Computed values

β-phase ZrF₄(1̄11), reaction Zr(C2H5)* + F* + Zn(C2H5)2(g) → Zr(C2H5)2* + ZnF(C2H5)(g) at a top Zr atom (originally bonded to 6 F), lateral cell area of 1.80 nm²
functional: HSE06-D3(BJ)//r²SCAN+rVV10
remark: not checked against measurements
ΔE_uptake of the ligand: 1.49 eV

clean surface of amorphous HfO₂, reaction Hf(acac)* + Hacac(g) → Hf(acac)2* + H* (on O) at a top Hf atom (originally bonded to 5 O), lateral cell area of 1.19 nm²
functional: HSE06-D3(BJ)//r²SCAN+rVV10
remark: not checked against measurements; a state may be metastable; crowded by its periodic images; one patch of a glass that a learned potential made
ΔE_uptake of the ligand: -1.61 eV

bare amorphous Al2O3, reaction AlCl3(PMe3)* + PMe3(g) → AlCl3(PMe3)2* at a top Al atom (originally bonded to 3 O), 1.11 nm² cell
functional: rev-vdW-DF2//r²SCAN+rVV10
remark: not checked against measurements; a state may be metastable; one patch of a glass that a learned potential made
ΔE_uptake of the ligand: -0.06 eV

MgO(100) at zero adsorbate coverage, reaction MgCl2* + PMe3(g) → MgCl2(PMe3)* at a top Mg atom (originally bonded to 5 O), lateral cell area of 1.41 nm²
functional: r²SCAN+rVV10
remark: not checked against measurements; a state may be metastable
ΔE_uptake of the ligand: -0.89 eV

m-ZrO₂(1̄11) fluorinated to 18.0 F per nm², reaction ZrCl* + F* + HCl(g) → ZrCl2* + HF(g) at a top Zr atom (originally bonded to already come out onto the surface, 6.4 Å from its site, and has 6 F), 1.33 nm² supercell with the surface rebuilt
functional: ωB97M-V//r²SCAN+rVV10
remark: not checked against measurements; the surface has many rebuilt forms, and lower ones may exist; the surface is metastable, as it has a lower form
ΔE_uptake of the ligand: 0.26 eV

clean (010) facet of β-Ga₂O₃, reaction GaCl3(PMe3)* + PMe3(g) → GaCl3(PMe3)2* at a top Ga atom (originally bonded to 3 O), lateral cell area of 1.37 nm²
functional: HSE06-D3(BJ)//r²SCAN+rVV10
remark: not checked against measurements; a state may be metastable; the surface is metastable, as it has a lower form
ΔE_uptake of the ligand: -0.81 eV

InF₃(011̄2), reaction In* + F* + Hhfac(g) → In(hfac)* + HF(g) at a top In atom (originally bonded to 6 F), lateral cell area of 1.17 nm²
functional: r²SCAN+rVV10
remark: not checked against measurements
ΔE_uptake of the ligand: -0.40 eV

α-AlF₃(011̄2) with an added AlF₃ monomer, reaction AlCl2* + F* + HCl(g) → AlCl3* + HF(g) at the added Al atom (originally bonded to 5 F), lateral cell area of 1.92 nm²
functional: rev-vdW-DF2//r²SCAN+rVV10
remark: not checked against measurements; a state may be metastable
ΔE_uptake of the ligand: 0.48 eV

fluorinated wurtzite ZnO(101̄0) with 11.9 F/nm², reaction Zn(PMe3)* + PMe3(g) → Zn(PMe3)2* at a top Zn atom (originally bonded to 4 F and 1 O), lateral cell area of 1.34 nm²
functional: ωB97M-V//r²SCAN+rVV10
remark: not checked against measurements; a state may be metastable; the surface is metastable, as it has a lower form
ΔE_uptake of the ligand: -1.57 eV

ZnF₂(110), reaction Zn* + F* + H2(g) → ZnH* + HF(g) at a top Zn atom (originally bonded to 5 F), lateral cell area of 1.65 nm²
functional: RPBE//r²SCAN+rVV10
remark: not checked against measurements; a state may be metastable
ΔE_uptake of the ligand: 0.95 eV

GaF₃(011̄2) with an extra GaF₃ formula unit, reaction Ga* + F* + Al(CH3)3(g) → Ga(CH3)* + AlF(CH3)2(g) at the added Ga atom (originally bonded to 6 F), lateral cell area of 2.01 nm²
functional: ωB97M-V//r²SCAN+rVV10
remark: not checked against measurements
ΔE_uptake of the ligand: -1.67 eV

amorphous-phase AlOF, reaction Al* + F* + SiI4(g) → AlI* + SiFI3(g) at a top Al atom (originally bonded to 4 F and 2 O), 1.39 nm² supercell with the surface rebuilt
functional: HSE06-D3(BJ)//r²SCAN+rVV10
remark: not checked against measurements; one site of one small amorphous model
ΔE_uptake of the ligand: -0.33 eV